Simulation summary

monoclinic Co2Ge3 (space group C2/c)
functional: r²SCAN
bare plasma frequency ω_pl: 1.66 eV
RMS Fermi velocity: 2.14 ×10⁵ m/s
ρ·λ: 44.2 ×10⁻¹⁶ Ω m²
plasma frequency along the direction where it is lowest: 1.47 eV
highest plasma frequency ω_p in any direction: 1.79 eV
ρλ along the most favorable axis: 39.9 ×10⁻¹⁶ Ω m²

m-Ni4B3
functional: r²SCAN
bare plasma frequency ω_pl: 2.97 eV
RMS Fermi velocity: 2.68 ×10⁵ m/s
ρ·λ: 16.5 ×10⁻¹⁶ Ω m²
plasma frequency along the direction where it is lowest: 2.70 eV
highest plasma frequency ω_p in any direction: 3.26 eV
ρλ along the most favorable axis: 14.8 ×10⁻¹⁶ Ω m²

rhombohedral YCo3 (space group R-3m)
functional: r²SCAN
bare plasma frequency ω_pl: 3.10 eV
RMS Fermi velocity: 2.51 ×10⁵ m/s
ρ·λ: 16.4 ×10⁻¹⁶ Ω m²
plasma frequency along the direction where it is lowest: 3.03 eV
highest plasma frequency ω_p in any direction: 3.23 eV
ρλ along the most favorable axis: 15.8 ×10⁻¹⁶ Ω m²

tetragonal Zr3Zn2Al (space group P4/mmm)
functional: r²SCAN
bare plasma frequency ω_pl: 3.59 eV
RMS Fermi velocity: 3.77 ×10⁵ m/s
ρ·λ: 15.6 ×10⁻¹⁶ Ω m²
plasma frequency along the direction where it is lowest: 2.94 eV
highest plasma frequency ω_p in any direction: 3.88 eV
ρλ along the most favorable axis: 12.6 ×10⁻¹⁶ Ω m²